formula & symmetry & case & method & remark & surface energy [J/m²] \\
\hline
Ag2CdSiS4 & I-42m & (100) surface, 5.5 Å film & SCAN+rVV10 & doubtful: it includes the strain energy of another functional's geometry & 0.71 \\
Ag1 Cu5 & P4/mmm, no. 123 & (110) surface plane, 7.5 Å thick film & BEEF-vdW & doubtful: it includes the strain energy of another functional's geometry & 1.16 \\
Ba1 P1 Sc1 & P4/nmm, no. 129 & (100) surface plane, 10.5 Å thick film & HSE06 & doubtful: it includes the strain energy of another functional's geometry & 0.78 \\
Be1 Cd2 Mg1 Te4 & Cm, no. 8 & (010) surface plane, 4.4 Å thick film & HSE06 & - & 0.20 \\